DFT results

## Ti6RuTeSe (P-6)
PET-OMat-S (machine-learned potential) results
bulk elastic modulus: 125 GPa

## Ba6AlSbAs (P-6)
vdW-DF-C09 results
DOS within ~0.2 eV of EF: 0.784 states/eV per atom

## TaGe (P2_13)
DFT (LDA) results
DOS within ~0.2 eV of EF: 0.331 states/eV per atom

## ordered Nb0.375Ta0.625 (P4/mmm)
MACE-MPA-0 (machine-learned potential) results
lowest ω_opt(Γ) (< 0 if imaginary): 32.79 cm-1

## CdSbS2Cl (C2/m)
DFT-PBEsol results
heat of formation: -0.63 eV/atom

## RbCdCl2Br (P4/mmm)
DFT-PBEsol results
mh* (harmonic average over directions): 0.496 m₀

## Ba2Pt2Au2BiAsP2 (P4mm)
MACE-MPA-0 (machine-learned potential) results
volume per atom: 22.8 A^3/atom

## Sr2Cd3GaSn4 (P-4m2)
PET-MAD-S 1.6 (machine-learned potential) results
remark: without LO-TO splitting
highest phonon wavenumber at q = 0 (without LO–TO splitting): 174 cm-1

## Al3In3P2N3Sb (Pmm2)
DFT-r2SCAN results
ρ_calc: 4.916 g/cm3
mean distance to the closest neighbouring atom: 2.149 Å
lattice constant a: 3.923 Å
unit cell dimension b: 10.38 Å
c lattice constant: 5.400 Å
average distance from the N site to its 4 nearest neighbors: 2.104 Å

## ZrPt2Se6 (C2/m)
DFT-r2SCAN results
mh* (harmonic average over directions): 0.540 m₀

## BaIrPtO6 (P312), -0.5% biaxial strain in the (0001) plane
DFT-r2SCAN results
volume per atom: 15.4 A^3/atom

## CAtN (R3m)
r²SCAN+D3(BJ) results
remark: doubtful
electron effective mass: 0.89 m₀

## ordered Cd0.2Zn0.8O (Immm), +3% uniaxial strain along [010]
DFT-r2SCAN results
volume per atom: 10.6 A^3/atom

## MoW2Se3Te3 (P3m1), at 4 GPa
DFT-HSE06 results
DOS within ~0.2 eV of EF: 0.219 states/eV per atom

## CsK2AsO4 (I-42m)
revTPSS results
calculated smallest direct gap: 3.875 eV

## Ni2GeS4 (Fd-3m)
WC results
DOS within ~0.4 eV of EF: 0.656 states/eV per atom

## TlRuCrO6 (P-31c)
DFT-r2SCAN results
net magnetic moment μ: 0.54 μB/atom

## CdHgZnTe3 (P3m1)
DFT (LDA) results
electron effective mass: 0.03 m₀

## RuWPtAl (F-43m)
PET-OMat-S (machine-learned potential) results
lowest ω_opt(Γ) (< 0 if imaginary): 132.8 cm-1

## W6Mo3Cr3C7N5 (P1), +0.5% biaxial strain in the (001) plane
DFT-r2SCAN results
lattice constant a: 4.949 Å
unit cell dimension b: 4.949 Å
c lattice constant: 11.13 Å
ρ_calc: 11.96 g/cm3
mean distance to the closest neighbouring atom: 2.117 Å
shortest W–X distance (X in the first shell): 2.138 Å

## BeCd2Te2Se (Cm), on the lattice of BeZn2Te2Se
DFT-HSE06 results
calculated electronic band gap: 1.75 eV

## La8Sb3As2S3 (C2/m), +0.5% uniaxial strain along [001]
optB88-vdW results
DOS within ~0.4 eV of EF: 0.400 states/eV per atom

## NpAsTe (P4/nmm), +1% uniaxial strain along [001]
DFT-r2SCAN results
DOS within ~0.2 eV of EF: 1.370 states/eV per atom
electron spin polarization in an energy window around EF: 89.03 %
largest local spin magnetic moment μ_spin: 3.611 μ_B

## Fe9Al2Ga (P-3m1)
DFT-HSE06 results
net magnetic moment μ: 2.10 μB/atom

## Pd8Sn3 (C2/m), +1.5% uniaxial strain along [100]
DFT-PBEsol results
volume per atom: 15.9 A^3/atom

## Ti3Sn (Pm-3m), +3.38% shear strain between [110] and [001]
HISS results
calculated electronic band gap: 0.00 eV

## PdAl2 (Fm-3m), -1.5% biaxial strain in the (110) plane
DFT-r2SCAN results
DOS within ~0.2 eV of EF: 0.365 states/eV per atom
mean Fermi speed: 11.04 10⁵ m/s
ΔE vs. the undeformed cell: 3.864 meV atom⁻¹
mean in-plane normal stress in the tension-positive convention: -2.678 GPa

## Rh2CuNiAl2 (Cmcm)
DFT-HSE06 results
DOS within ~0.4 eV of EF: 0.345 states/eV per atom

## LN-type ZnSnO3
DFT-PBEsol results
calculated smallest direct gap: 1.201 eV
measured: band gap = 3.4 eV

## PtNi2Cu3 (Amm2), +2.25% shear strain between [001] and [100]
DFT-r2SCAN results
mean distance to the closest neighbouring atom: 2.479 Å
shortest Pt–X distance (X in the first shell): 2.577 Å
maximum distance from Pt to its first-shell neighbors: 2.624 Å

## ZrTa4Mo (Amm2), +3% biaxial strain in the (010) plane
DFT-PBEsol results
calculated electronic band gap: 0.00 eV

## Ta2TiWCo8 (P-4m2), at 2 GPa
N12 results
net magnetic moment μ: 0.18 μB/atom